crystal & system & theory & remark & Bader charge on the attacked Si atom [e] & QTAIM charge of the leaving C atom [e] & atoms-in-molecules (AIM) net charge of the molecule's oxygen [e] & Bader charge q(H) of the transferred atom [e] \\
\hline
hydrogenated amorphous silicon carbonitride (a-SiCN:H, 39 at.% H, Si$_{36}$N$_{22}$C$_{28}$H$_{54}$ cell) & reaction Si-C + H2O → Si-OH + H-C of one molecule with one Si-C bond, product geometry after breaking one typical 1.9 Å bond that joined the target Si (neighbors: 1 N, 3 C) to the leaving C (neighbors: 1 H, 3 Si, angles to this bond 104°, 110° and 121°) & r2SCAN+rVV10 & the glass is a bond-switching model & 2.87 & -1.37 & -1.44 & -0.11 \\